First-principles data

Within DFT (r2SCAN), interstitial O near the Si(001)/HfO2 interface (d = 0.9 Å into Si, interface 2, lower Si (001)/HfO2, q = 0: bonded to 2 Si, q = -2: bonded to 2 Si) (remark: one site in one model; one charge is only metastable; the defect moves or rebonds away from this site; the same calculation in HSE06 missed its lab check) is found to have a thermodynamic transition level ε(0/-2) relative to the Si valence band maximum of 1.27 eV.

a Si vacancy near the interface of pseudomorphic Ge on Si(001) (7.5 Å into the Si from interface 1, at a site bonded to 4 Si) was studied in hybrid DFT (HSE06) (remark: one site in one model; one charge is only metastable; this method missed its lab check), where its thermodynamic transition level ε(-1/-2) relative to the Si valence band maximum equals 0.86 eV and its depth of the (-1/-2) transition level below the Si conduction band edge equals 0.26 eV.

In_Si close to the Si3N4–Si(001) interface (in the silicon, 3.9 Å away from interface 1) was studied in HISS (remark: one site in one model; a metastable level in HSE06; the same calculation in HSE06 missed its lab check), where its thermodynamic transition level ε(+1/0) relative to the Si valence band maximum equals 0.67 eV and its thermodynamic transition level ε(0/-1) relative to the Si valence band maximum equals 0.25 eV.

interstitial H near the interfaces of Hf0.5Zr0.5O2 on an interfacial SiO2 layer on Si(001) (amorphous SiO2 side, 0.7 Å from Si/SiO2 interface 1 at the upper Si(001) face, +1 charge state bonded to 2 Si, -1 state to 1 Si) was studied in TASK (remark: one site in one model; not converged with the cell's size; its depth differs with its charge; the same calculation in HSE06 missed its lab check), where its thermodynamic transition level ε(+1/-1) relative to the Si valence band maximum equals 0.47 eV.

Within HISS, interstitial O near the Si(001)/HfSiO4 interface (0.8 Å into the amorphous HfSiO4 from interface 2, the lower (001) face of Si against HfSiO4, bonded to 2 Hf at charge 0, bonded to 1 Hf + 1 Si at charge -2) (remark: one site in one model; includes a wider rearrangement of the stack; the defect moves or rebonds away from this site; its depth differs with its charge; the same calculation in HSE06 missed its lab check) is found to have a thermodynamic transition level ε(0/-2) relative to the Si valence band maximum of 0.83 eV.

V_Si near the Si2N2O/Si(001) interface (depth 2.1 Å in Si (interface 2), site coordinated by 4 Si) was studied in TASK (remark: one site in one model; one charge is only metastable; the same calculation in HSE06 missed its lab check), where its thermodynamic transition level ε(+2/+1) relative to the Si valence band maximum equals -0.48 eV, its thermodynamic transition level ε(+1/0) relative to the Si valence band maximum equals -0.13 eV and its thermodynamic transition level ε(0/-1) relative to the Si valence band maximum equals 1.03 eV.

N on Si's site near the interface of SiO2 on Si(001) (model 3) (in the silicon, 3.9 Å away from interface 1) was studied in DFT (r2SCAN) (remark: one site in one model; one charge is only metastable; the same calculation in HSE06 missed its lab check), where its thermodynamic transition level ε(+1/0) relative to the Si valence band maximum equals -0.29 eV.

interstitial H near the Si(001)/Al2O3 interface (0.8 Å into amorphous Al2O3 from interface 2 (lower Si(001)/Al2O3 interface), bonded to 1 O at charge +1 and to 1 Si at charge -1) was studied in DFT (r2SCAN) (remark: one site in one model; one charge is only metastable; the defect moves or rebonds away from this site; its depth differs with its charge; the same calculation in HSE06 missed its lab check), where its thermodynamic transition level ε(0/-1) relative to the Si valence band maximum equals -1.08 eV.

Within TASK, Ti_Si close to the Si4O5N2–Si(001) interface (1.5 Å from interface 2 in a-Si4O5N2, coordinated by 1 N and 3 O) (remark: one site in one model; one charge is only metastable; the same calculation in HSE06 missed its lab check) is found to have a thermodynamic transition level ε(0/-1) relative to the Si valence band maximum of 1.63 eV.